First-principles data

[DFT-HSE06] K2AsP2 (Fddd, no. 70): theoretical smallest valence-to-conduction band separation at the same k-point = 1.48 eV